Computed values

Zr3TiN4 in Pm-3m / r2SCAN meta-GGA / calculated density: 6.80 g/cc / formation energy with respect to competing phases: 63 meV per atom / energy of cohesion: 7.00 eV/atom / total density of states (TDOS) at E_F: 0.37 per eV per atom
cubic antiperovskite Mn3CuN / r2SCAN meta-GGA / calculated density: 6.60 g/cc / formation energy with respect to competing phases: 24 meV per atom / energy of cohesion: 4.00 eV/atom / total density of states (TDOS) at E_F: 0.29 per eV per atom
Ni1 O6 Te1 Ti1 in #163 / r²SCAN+U / calculated density: 5.56 g/cc / formation energy with respect to competing phases: 56 meV per atom
Pr2C2I in C2/c / r²SCAN+rVV10 / calculated density: 6.21 g/cc / formation energy with respect to competing phases: -61 meV per atom / total density of states (TDOS) at E_F: 0.30 per eV per atom
CaHf15O31 in P1 / r2SCAN meta-GGA / calculated density: 9.54 g/cc / formation energy with respect to competing phases: 48 meV per atom / energy of cohesion: 7.69 eV/atom
IrW7Se16 in Amm2 / r²SCAN+rVV10 / calculated density: 9.13 g/cc / formation energy with respect to competing phases: 100 meV per atom / energy of cohesion: 5.06 eV/atom / total density of states (TDOS) at E_F: 0.12 per eV per atom
As2 Fe1 O6 in #162 / r²SCAN+U / calculated density: 5.47 g/cc / formation energy with respect to competing phases: -22 meV per atom
Hf3 N4 Sr1 in #166 / r2SCAN meta-GGA / calculated density: 10.99 g/cc / formation energy with respect to competing phases: 15 meV per atom / energy of cohesion: 6.76 eV/atom / total density of states (TDOS) at E_F: 0.20 per eV per atom
Ti2InC MAX phase / r2SCAN meta-GGA / calculated density: 6.15 g/cc / formation energy with respect to competing phases: -43 meV per atom / energy of cohesion: 5.63 eV/atom / total density of states (TDOS) at E_F: 0.28 per eV per atom [expt.: density 6.2 g/cm³ (theoretical density from lattice parameters)]
Nb, non-spin-polarized / r2SCAN meta-GGA / calculated density: 8.57 g/cc / energy of cohesion: 6.43 eV/atom / total density of states (TDOS) at E_F: 1.418 per eV per atom [expt.: Nb (Im-3m): cohesive energy 173 kcal/mol (heat of atomisation); Nb (cubic, Im-3m): density 8.57 g/cm³ (298 K)]
Ca3 In4 Mg4 in #71 / r2SCAN meta-GGA / calculated density: 3.79 g/cc / formation energy with respect to competing phases: 17 meV per atom / energy of cohesion: 2.44 eV/atom / total density of states (TDOS) at E_F: 0.49 per eV per atom
Co2 Gd2 Mg1 in #65 / r2SCAN meta-GGA / calculated density: 6.84 g/cc / formation energy with respect to competing phases: 15 meV per atom / energy of cohesion: 3.93 eV/atom / total density of states (TDOS) at E_F: 0.69 per eV per atom
LiSn2As3 in Cc / r²SCAN+rVV10 / calculated density: 4.91 g/cc / formation energy with respect to competing phases: 4 meV per atom / energy of cohesion: 3.21 eV/atom
Ag3 Rb1 Te2 in #12 / r²SCAN+rVV10 / calculated density: 6.55 g/cc / formation energy with respect to competing phases: -19 meV per atom / energy of cohesion: 3.01 eV/atom
orthorhombic BiCrO3 / r²SCAN+U / calculated density: 8.80 g/cc / formation energy with respect to competing phases: 20 meV per atom [expt.: BiCrO3 (perovskite, C2/c): density 8.715 g/cm³ (from unit-cell volume)]
Bi1 Ga1 O4 in #109, non-spin-polarized / r²SCAN+U+rVV10 / calculated density: 8.09 g/cc / total density of states (TDOS) at E_F: 0.009 per eV per atom
K1 Mg17 Y1 in #160 / r2SCAN meta-GGA / calculated density: 1.88 g/cc / formation energy with respect to competing phases: 46 meV per atom / energy of cohesion: 1.77 eV/atom / total density of states (TDOS) at E_F: 0.43 per eV per atom
CoNiSi4 in R-3m / r2SCAN meta-GGA / calculated density: 5.03 g/cc / formation energy with respect to competing phases: -25 meV per atom / energy of cohesion: 5.10 eV/atom / total density of states (TDOS) at E_F: 0.17 per eV per atom
La1 P1 S1 in #62 / r²SCAN+rVV10 / calculated density: 4.85 g/cc / formation energy with respect to competing phases: -70 meV per atom / energy of cohesion: 5.54 eV/atom
orthorhombic Ta3N5 / r²SCAN+rVV10 / calculated density: 10.00 g/cc / formation energy with respect to competing phases: -71 meV per atom / energy of cohesion: 7.44 eV/atom [expt.: density 9.85 g/cm³]
Ba2 Ni2 Rh1 in #164 / r2SCAN meta-GGA / calculated density: 5.57 g/cc / formation energy with respect to competing phases: 17 meV per atom / energy of cohesion: 3.89 eV/atom / total density of states (TDOS) at E_F: 0.60 per eV per atom
Ag2 As1 Cu1 Se4 in #82 / r2SCAN meta-GGA / calculated density: 5.71 g/cc / formation energy with respect to competing phases: 20 meV per atom / energy of cohesion: 2.96 eV/atom
Ir7 Pt1 in #225 / r2SCAN meta-GGA / calculated density: 22.32 g/cc / formation energy with respect to competing phases: 53 meV per atom / energy of cohesion: 6.89 eV/atom / total density of states (TDOS) at E_F: 1.00 per eV per atom
In2HfS3 in P21/m / r2SCAN meta-GGA / calculated density: 5.50 g/cc / formation energy with respect to competing phases: 28 meV per atom / energy of cohesion: 4.45 eV/atom